a-InGaZnO$_4$ (cooling rate 3 K/ps), Zn atom (bonded to 4 O; 2.72 Å from the defect) at interstitial H (charge +1; as a hydroxyl; nearest metals In at 2.5 Å, In at 2.7 Å, In at 2.7 Å, Zn at 2.7 Å and Ga at 2.7 Å) by LAK on r²SCAN geometries (remark: such values missed their lab check; a learned potential made the glass; the sign means little, as η is near 1) => nuclear quadrupole coupling constant C_Q of ⁶⁷Zn -15.0 MHz